Calculated properties

Cr2MgF12 (P-1, #2) | r2SCAN+U+rVV10 | shortest Cr–F bond length 1.70 Å | shortest Mg–F bond length 1.97 Å
AgNi2La5 (I4/mcm, #140) | r2SCAN | shortest Ni–Ni distance 2.72 Å | shortest La–Ni bond length 2.93 Å | shortest La–Ag bond length 3.38 Å
ordered MoTe0.5Se1.5 (P-6m2, #187) | r2SCAN+rVV10 | band gap pressure coefficient 20.4 meV/GPa | calculated hydrostatic deformation potential of the gap (dE_g/dlnV) -0.77 eV | calculated hydrostatic deformation potential of the lowest direct gap (dE/d ln V) -1.95 eV | K 37.5 GPa
Ru5WSi4 (P4/mmm, #123) | r2SCAN | bulk modulus 293 GPa
BiKP2S7 (P21/c, #14) | r2SCAN+rVV10 | hole band mass in a direction inclined at 10° to [001] 3.2 mₑ | hole mass along the b-axis 3.5 mₑ | hole effective mass at 10 degrees from the direction perpendicular to the bc plane 9.2 mₑ
PdBa2 (I41/amd, #141) | r2SCAN | interband contribution to ε_2 at 3 eV 6.5 | interband contribution to ε_2 at 5 eV 2.2
AlInSe3 (Cmc21, #36) | r2SCAN+rVV10 | EFG V_zz (In) 4.09 ×10²¹ V/m² | EFG asymmetry parameter η at the In site 0.46 | magnitude of the In quadrupole coupling constant 76.4 MHz | highest In NQR frequency 12.5 MHz | EFG V_zz (Al) 1.23 ×10²¹ V/m² | EFG asymmetry parameter η at the Al site 0.62
SnPtCuS4 (Imma, #74) | r2SCAN | real relative permittivity (n² − k²) at 633 nm 10 | ε_2 at 633 nm 7.9